At the r2SCAN+rVV10 level, tetragonal (P42/nmc) Hf0.5Zr0.5O2 with Y on 3.12% of the cation sites and F on 1.56% of the anion sites (stress-free, one quasi-random Zr16Hf15YO63F cell) shows a mean atomic charge of Y from Bader analysis of 2.27 e, a mean atomic charge of Hf from Bader analysis of 2.74 e, a mean atomic charge of Zr from Bader analysis of 2.70 e, a mean atomic charge of O from Bader analysis of -1.36 e and a mean atomic charge of F from Bader analysis of -0.82 e.
At the r2SCAN+rVV10 level, Y-doped monoclinic HfO2 (P21/c) with Y on 12.5% of cation sites and charge-compensating vacancies on 3.12% of O sites (clamped to the polar phase's (001) plane at +2% biaxial strain, in its own lowest orientation, one quasi-random Hf28Y4O62 cell) shows a mean atomic charge of Y from Bader analysis of 2.24 e, a mean atomic charge of Hf from Bader analysis of 2.71 e and a mean atomic charge of O from Bader analysis of -1.37 e.